o-hafnium oxide (space group Pca2₁), complex formed by a substitutional Al impurity at the Hf site and an O vacancy (Al(Hf)–V(O)), charge 0, spin 1/2, on the O site with 4 Hf at a mean 2.18 Å, about C1 symmetry, nucleus: Hf with 6 O at 2.03 to 2.22 Å, 3.5 Å from the atom with the most spin
functional: HSE06
remark: hardly checked against measurements for such a metal; the electron may be partly the host's own; the orbital term is left out, and may be large; the isotropic part lacks core polarization
¹⁷⁷Hf isotropic hyperfine parameter a_iso: 109 MHz
axial part (A∥ − A_iso)/2 of the ¹⁷⁷Hf hyperfine tensor: 11.6 MHz

the gas-phase ligand exchange WO(CH3)2F2 + Al(CH3)3 → WO(CH3)3F + Al(CH3)2F
functional: PBE0-D3(BJ)//ωB97X-D3(BJ)
remark: not checked against measurements
reaction enthalpy ΔH_r (298 K): -52.1 kJ mol⁻¹

P on Si's site with added H near the interface of pseudomorphic Si0.5Ge0.5 on Si(001), 3.4 Å into the Si from interface 1
functional: HISS
remark: one site in one model; the passivant doesn't stay bonded at the defect; its depth differs with its charge; the same calculation in HSE06 missed its lab check
+2/0 CTL relative to the Si₀.₅Ge₀.₅ VBM: 0.01 eV

amorphous Ga2O3, O atom (bonded to 3 Ga at 1.83 to 2.01 Å) (the 4th highest in coupling of 5 such), defect-free, quenched sample 6
functional: r²SCAN with semicore states
remark: such values missed their lab check; a learned potential made the glass
¹⁷O quadrupole coupling C_Q (eQV_zz/h): 4.98 MHz

Pd in place of one Pt atom 1.0 Å below the Si-terminated PtSi(011) surface, axes b < a < c
functional: RPBE on rescaled rev-vdW-DF2 geometries
remark: the same calculation in rev-vdW-DF2 missed its lab check on pure metals
energy to replace one platinum atom with palladium using the elemental solids as reservoirs: 0.30 eV
energy of segregation from the corresponding site 4.0 Å deep to this site (negative if favorable): 0.08 eV

h-boron nitride (space group P6₃/mmc), complex formed by a substitutional C impurity at the B site and a substitutional Si impurity at the B site (C(B)–Si(B)), at the measured lattice, charge 0, C1 symmetry, atom: the defect's C, with 3 N as neighbours
functional: HSE06
Einstein frequency along the stiffest axis (all other atoms fixed): 1289 cm^-1

rock-salt magnesium oxide, complex formed by a substitutional Ga impurity at the Mg site and a substitutional Na impurity at the Mg site (Ga(Mg)–Na(Mg)), charge -1, spin 1/2, about C2v symmetry, nucleus: O with 5 Mg at 2.03 to 2.10 Å and 1 Ga at 2.29 Å, 2.29 Å from the atom with the most spin, mean of 2 alike
functional: HSE06
remark: this charge is never the stable one
a_iso(¹⁷O): -121 MHz
A_dip(¹⁷O) (A∥ = A_iso + 2A_dip): -10.9 MHz
oxygen-17 quadrupole coupling constant (QCC): -0.53 MHz
EFG asymmetry parameter η: 0.37
net unpaired spin inside the atomic Voronoi polyhedron: 0.079 electrons
s contribution to the site's PAW-sphere spin magnetisation: 0.013 electrons

alpha-alumina, complex formed by a substitutional La impurity at the Al site and a substitutional Y impurity at the Al site (La(Al)–Y(Al)), charge -1, spin 1/2, about C1 symmetry, nucleus: O with 3 Al at 1.80 to 2.00 Å and 1 La at 2.43 Å, 3.09 Å from the atom with the most spin
functional: HSE06
a_iso(¹⁷O): -58.3 MHz
A_dip(¹⁷O) (A∥ = A_iso + 2A_dip): -3.59 MHz
oxygen-17 quadrupole coupling constant (QCC): 3.70 MHz
EFG asymmetry parameter η: 0.57
net unpaired spin inside the atomic Voronoi polyhedron: 0.063 electrons
s contribution to the site's PAW-sphere spin magnetisation: 0.006 electrons

an O vacancy near the interface of SiO2 on Si0.75Ge0.25(110) strained to Si, 0.3 Å into the amorphous SiO2 from interface 1, at a site bonded to 2 Si
functional: HSE06
remark: one site in one model; one charge is only metastable; includes a wider rearrangement of the stack; this method missed its lab check; includes rebonding
trap energy E_T − E_v in Si₀.₇₅Ge₀.₂₅ band-edge reference, vertical transition -1 → 0: -0.12 eV
structural relaxation energy after vertical charging, q = -1 to q = 0: 2.74 eV
mass-weighted atomic displacement on charge capture or emission, ΔQ (0/-1): 15.8 amu^½ Å

In vacancy near the Al₂O₃/cation-terminated In₀.₅Ga₀.₅As(001) interface, 9.3 Å into the In0.5Ga0.5As from interface 2, the lower cation-terminated (001) face of In0.5Ga0.5As against Al2O3, at a site bonded to 4 As
functional: HSE06
remark: one site in one model; this method missed its lab check
U_eff (q = -2): 0.28 eV

gaseous SeOBr2, name: dibromooxoselenium
functional: binary-encounter-Bethe (BEB) theory on G0W0 levels//ωB97X-D3(BJ)
remark: not checked against measurements
total electron-impact ionization cross section at 100 eV: 12.9 Å²
total electron-impact ionization cross section at 200 eV: 9.91 Å²
total electron-impact ionization cross section at 500 eV: 5.68 Å²
total electron-impact ionization cross section at 1000 eV: 3.40 Å²

aluminum nitride (space group F4̄3m), in tension along [111], other stresses relaxed
functional: RPBE
remark: not checked against measurements
engineering strain corresponding to the ideal tensile strength: 13.8 %

clean (110) surface of tungsten, C atom (in CH3Al; bonded to 3 H and Al) of the adsorbed product of the step AlMe2* → AlMe* + Me* (earlier: AlMe3 monomer dissociates at its bond to Me), coverage 0.88 per nm²
functional: PBEsol ΔSCF on r²SCAN+rVV10 geometries
remark: not checked against measurements; the product may have lower forms; a charge-transfer final state, so the main line may lie higher
vacuum-referenced C 1s BE shift (adsorbate-free substrate's work function added) from the vapor-phase AlMe3 value for C with bonds to 3 H and Al: -1.14 eV

zirconium silicate (space group I4₁/amd), complex formed by a substitutional F impurity at the O site and a substitutional La impurity at the Zr site (F(O)–La(Zr)), charge +1, spin 1/2, about C1 symmetry, nucleus: F with 1 Si at 1.65 Å, 1 La at 2.41 Å and 1 Zr at 2.48 Å, part of the defect, 5.44 Å from the atom with the most spin
functional: DD-PBE0 on HSE06 geometries
remark: the defect's images may have set the spin's place
isotropic ¹⁹F hyperfine coupling constant: -0.09 MHz
anisotropic ¹⁹F hyperfine constant b (A∥ = a + 2b): 0.42 MHz
net unpaired spin inside the atomic Voronoi polyhedron: 0.000 electrons

hexafluorobutadiene adsorbed on bare Cu(100), coverage 0.99 per nm², intact
functional: r²SCAN+rVV10
net Bader charge of the adsorbate: -0.95 e
adsorbate-induced work function change: 0.57 eV

decomposition of adsorbed NH₂NH to adsorbed NH₂ and adsorbed NH on the Ni(111) surface
functional: rev-vdW-DF2
N···N distance in the TS, breaking bond: 1.92 angstrom
abs(ν_imag) at the TS, rigid slab: 483 cm^-1
net adsorbate charge at the transition state from Bader analysis: -0.54 e
ZPE correction to the forward barrier: -0.12 eV

gas-phase proton-transfer reaction VCl₄ + N₂H₄ → V(NH₂NH)Cl₃ + HCl
functional: CCSD(T)//ωB97X-D3(BJ)
remark: the same calculation in ωB97M-V missed its lab check on transition metals' reaction enthalpies
reaction enthalpy ΔH_r (298 K): -32.8 kJ mol⁻¹

amorphous In-Zn oxide (In:Zn = 1:1), O atom (bonded to 2 In and 2 Zn; 3.85 Å from the defect) at an O vacancy holding one H (charge +1; as H on metal; the missing O was bonded to 1 In and 3 Zn; nearest metals In at 1.8 Å, Zn at 2.1 Å, Zn at 2.3 Å, Zn at 3.1 Å and Zn at 3.3 Å)
functional: r2SCAN
remark: such values missed their lab check; a learned potential made the glass; includes a lasting rearrangement of the glass
¹⁷O quadrupole coupling C_Q (eQV_zz/h): -1.77 MHz
EFG asymmetry parameter η: 0.56

m-zirconia, complex formed by a substitutional Al impurity at the Zr site and a substitutional Cl impurity at the O site (Al(Zr)–Cl(O)), charge -1, spin 1/2, on the O site with 3 Zr at a mean 2.09 Å, about C1 symmetry, nucleus: Zr with 7 O at 2.05 to 2.31 Å, 5.65 Å from the atom with the most spin
functional: HSE06
remark: hardly checked against measurements for such a metal; much of the isotropic part may be the PAW potential's error; the isotropic part is numerically unsure by about 3 MHz; the orbital term is left out, and may be large; the isotropic part lacks core polarization
A(⁹¹Zr) principal value (smallest in magnitude): -5.57 MHz
⁹¹Zr hyperfine interaction tensor eigenvalue of second-largest magnitude: -6.58 MHz
⁹¹Zr hyperfine interaction tensor eigenvalue of greatest magnitude: -7.00 MHz

surface step Al(CH₃)₃(ads) → Al(CH₃)₂(ads) + CH₃(ads) on Al/Co-terminated CoAl(110) with a preadsorbed CH₂CHCH₂ coverage of 3.3 nm⁻², 0.91 nm² cell
functional: optB88-vdW//rev-vdW-DF2
remark: the same calculation in rev-vdW-DF2 missed its lab check on clean surfaces' barriers; only an estimate, as no saddle converged; DFT didn't follow the whole path
forward barrier E_a,fwd, referenced to the adsorbed reactant: 0.52 eV
reverse activation energy relative to the separately adsorbed products: 1.45 eV
TS energy vs. gas-phase reactant: -0.38 eV

titanium disilicide (space group Cmcm), vacancy-mediated migration of Rh, on Ti's site, paired with a vacancy of Ti, axes a < c < b
functional: r2SCAN
remark: not checked against measurements; activation energies built on it missed their lab check
E_m along [100]: 4.18 eV
upper bound on the migration barrier within the (010) plane: 4.68 eV
upper bound on the migration barrier for three-dimensional diffusion: 6.23 eV
highest saddle-point energy for solute jumps, relative to the most stable solute–vacancy pair: 4.18 eV

initially bare Al(110), then modified (added F: 1.1 per nm²), recoil ejection of AlF from the surface, kick along the outward normal to the group AlF as a whole, which has 7 Al-Al bonds to the surface and whose Al lies 1.68 Å below the highest atom, 0.90 nm² cell at 0 K, one trajectory after a recoil of 2.492 eV
functional: r²SCAN molecular dynamics
local moment μ(AlF) (within atomic spheres, t = 16.52 fs): 0.00 μB
local moment μ(AlF) (within atomic spheres, t = 35.39 fs): 0.00 μB
local moment μ(AlF) (within atomic spheres, t = 58.28 fs): 0.00 μB
local moment μ(AlF) (within atomic spheres, t = 84.43 fs): 0.00 μB
local moment μ(AlF) (within atomic spheres, t = 120.39 fs): 0.00 μB

initially clean Ag(100) after adsorption of 3.0 F atoms per nm², reaction HF(g) → F(surface) + 1/2 H2(g), 1.33 nm² cell
functional: rev-vdW-DF2//r²SCAN+rVV10
remark: r2SCAN+rVV10 missed its lab check
mean ΔE_rxn from zero up to this coverage: 0.06 eV

Pt (space group Fm-3m), Ga on Pt's site at the 1/2⟨110⟩ 60° dislocation, Burgers vector 1/2⟨110⟩, line along ⟨110⟩, glide plane (111), one defect per 8.3 Å of line
functional: PBEsol
remark: the same calculation in r2SCAN missed its lab check in other metals
defect–dislocation binding energy, positive for attraction: 0.17 eV

anatase TiO₂:V,N (1 V replacing Ti, 1 N replacing O, 16-formula-unit cell), lowest arrangement found, stress-free, space group Pm, the ideal anatase cell's axes a ≤ b
functional: PBEsol on r²SCAN+rVV10 geometries
remark: not checked against measurements
mean Born effective charge Z*_aa of O: -3.36 e
average Z*_bb(O): -3.10 e
avg. O Born effective charge (BEC, cc component): -2.89 e
mean Born effective charge Z*_aa of N: -0.94 e
average Z*_bb(N): -4.85 e
avg. N Born effective charge (BEC, cc component): -2.19 e

a-InZnO (In:Zn = 2:1), In atom (with a share of the trapped electrons; neighbours O at 2.07, 2.14 and 2.22 Å; nearest metal Zn at 2.58 Å; 1.84 Å from the defect) at an O vacancy (charge 0; the missing O was bonded to 3 In and 1 Zn; nearest metals Zn at 1.8 Å, In at 1.8 Å, In at 2.5 Å, In at 2.7 Å and Zn at 3.8 Å)
functional: r²SCAN ΔSCF
remark: not checked against measurements; a learned potential made the glass
core-electron binding energy shift ΔCEBE of In 3d from the In mean in the defect-free film: -0.55 eV

gas-phase dissociation MoO2H(iPr-amd)⁺ (rearranged) → MoO2(iPr-amd)⁺ + H, iPr-amd: N,N'-diisopropylacetamidinato
functional: ωB97M-V//ωB97X-D3(BJ)
remark: not checked against measurements
reaction energy for dissociation at 0 K: 3.38 eV

the reaction Ru(tmm)(CO)3* → Ru(CO)3* + tmm* on Al-terminated RuAl(100) precovered with 3.1 CH3CH(CH2)CH3 per nm², 1.61 nm² cell, tmm: trimethylenemethane
functional: RPBE//rev-vdW-DF2
remark: only an estimate, as no saddle converged
TS energy vs. gas-phase reactant: 4.61 eV

amorphous In-Ga-Zn oxide (In:Ga:Zn = 5:1:3), In atom (bonded to 5 O at 2.07 to 2.15 Å), defect-free, quenched sample 5
functional: r²SCAN with semicore states
remark: such values missed their lab check, which had only other elements; a learned potential made the glass
quadrupole coupling constant C_Q of ¹¹⁵In: 219 MHz

amorphous indium gallium zinc oxide with an atomic ratio of In:Ga:Zn = 1:2:1, In atom (bonded to 5 O; 3.64 Å from the defect) at an O vacancy holding one H (charge +1; as H on metal; the missing O was bonded to 2 Ga and 1 Zn; nearest metals Ga at 1.6 Å, Zn at 2.6 Å, Ga at 2.7 Å, Ga at 2.9 Å and Ga at 3.1 Å)
functional: r2SCAN
remark: such values missed their lab check, which had only other elements; a learned potential made the glass
quadrupole coupling constant C_Q of ¹¹⁵In: -110 MHz
EFG asymmetry parameter η: 0.61

low-cristobalite SiO₂(101) (single-silanol coverage: 4.9 nm⁻²), band of the rock of CH3 bonded to C (the 4th highest in wavenumber of 5 such; one mode per cell) at the reacting site after the step O-SiMe3* + [AlMe2(OiPr)]2 → O-Al2Me3(OiPr)2* + SiMe4 (earlier: SiMe3(NMe2) binds at O-H and loses NMe2 as HNMe2), 1.6 nm² cell
functional: PBEsol
remark: not checked against measurements; the product may have lower forms
IR intensity per cell with the field normal to the surface: 0.5 km/mol

C (space group Fd-3m), Be on C's site next to a vacancy of C, charge -1, spin 1/2, about Cs symmetry, nucleus: C with 4 C at 1.53 to 1.54 Å, 2.43 Å from the atom with the most spin, mean of 2 alike
functional: HSE06
¹³C hyperfine A-tensor eigenvalue closest to zero: 22.5 MHz
principal ¹³C hyperfine coupling constant of intermediate magnitude: 22.7 MHz
largest-magnitude principal component of the carbon-13 HFC tensor: 35.2 MHz
part of the ¹³C hyperfine constant a_iso due to core-electron spin polarization: -3.98 MHz